Simulation summary

| Crystal | Theory | Remark | Schottky barrier Φ<sub>n</sub> [eV] | Schottky barrier Φ<sub>p</sub> [eV] |
|---|---|---|---|---|
| Sr<sub>3</sub>V<sub>2</sub>O<sub>8</sub> (0001) (R-3m) contacted by Pd<sub>2</sub>Si (11-21) (P-62m) | r2SCAN+rVV10 with HSE06 band edges | this method failed a lab check: a barrier's change between two metals on one substrate | 1.44 | 3.80 |